Compound, Symmetry, Method, Result
MgNiO2, I41/amd, HSE, calculated direct band gap 5.25 eV
Sr2NiRh3As4, P-4m2, r²SCAN, R at λ = 450 nm 39 %; R at λ = 550 nm 47 %; R at λ = 633 nm 52 %; R at λ = 650 nm 53 %
tetragonal AcHg2Al2, "P4/nmm, #129", r²SCAN, plasma energy ħω_p 4.60 eV; rms band velocity at the Fermi level 8.05 ×10⁵ m/s; ρλ 19.6 ×10⁻¹⁶ Ω m²; smallest intraband plasma frequency 3.71 eV; maximum plasma frequency 4.98 eV; product of resistivity and electron mean free path along the most favourable axis 17.1 ×10⁻¹⁶ Ω m²
KCoFe2Cl8, P1, r2SCAN+U+rVV10, m_h* at 5° from [1−10] 5.2 m_0; m_h* at 4° from [110] 47 m_0